When a (111)-oriented surface of TiNi2Pt in P4/mmm (NM calculation) is calculated with r2SCAN, the work function is 5.04 eV.
When the (111) surface of Er4WN4 in P4/nmm is calculated with r2SCAN, the work function is 2.79 eV.
When the (0001) surface of NaV3N4 in P-3m1 is calculated with r2SCAN, the work function is 2.63 eV.
When a (310)-oriented surface of Sc4HfN5 in I4/m is calculated with r2SCAN, the work function is 2.29 eV.
We ran r2SCAN+rVV10 on the (001) surface of Ba3ScRuSbO4 in P4/nmm and found that its work function is 1.37 eV.
We ran r2SCAN on a (0001)-oriented surface of Ta2InC in P63/mmc and found that its work function is 4.04 eV.
When a (001)-oriented surface of ordered TiGe0.125Si0.875 in P-1 is calculated with r2SCAN, the work function is 3.96 eV.
When a (150)-oriented surface of Ba2InN in Cmcm is calculated with r2SCAN+rVV10, the work function is 2.22 eV.
We ran r2SCAN on a (010)-oriented surface of Ti2Al5Ge in Cmmm and found that its work function is 4.11 eV.
We ran r2SCAN+rVV10 on a (0001)-oriented surface of NaNiPtSi3 in P-3m1 (NM calculation) and found that its work function is 2.79 eV.
We ran r2SCAN on a (101)-oriented surface of MgPtSi in Pnma and found that its work function is 3.83 eV.
When the (010) surface of ZrPdAu2 in Pmmn is calculated with r2SCAN, the work function is 4.57 eV.